Calculated properties

## Ta2WMoN4 in #156, neutral point defect Ta_Mo, 32-atom cell
GAM results
density of electronic states g(E) within roughly 0.4 eV on either side of the Fermi level: 0.292 states/eV per atom